Computed values

DFT-PBEsol run on a 6-atom Sn cluster on bare β-Si3N4(0001), lowest form found, unreacted with the surface (remark: the same calculation in r2SCAN+rVV10 missed its lab check; the program warned about an electronic state; the surface is metastable, as it has a lower form) finished: binding energy per atom relative to free atoms (positive = bound) = 4.60 eV
DFT-PBEsol run on a 5-atom Sn cluster on 4H-SiC(0001), with one H on each top Si atom, lowest form found, unreacted with the surface (remark: the same calculation in r2SCAN+rVV10 missed its lab check; the program warned about an electronic state) finished: binding energy per atom relative to free atoms (positive = bound) = 2.75 eV